Computed values

compound, symmetry, case, method, net spin on the atom (in its Voronoi cell) [electrons]
diamond cubic Si, Fd-3m, "In on Si's site next to Sn on Si's site, charge 0, spin 1/2, about C3v symmetry, nucleus: Si with 4 Si at 2.34 to 2.36 Å, 6.14 Å from the atom with the most spin, mean of 3 alike", r2SCAN on HSE06 geometries, 0.026